Computed values

According to HISS, a-InGaZnO4 containing one V_O (64 sampled sites that can trap electrons, Fermi level at the conduction band minimum) (remark: a learned potential made the glass; not checked against measurements) has a share of sites whose stable charge is 0 of 62 % and a share of sites whose stable charge is +2 of 38 %.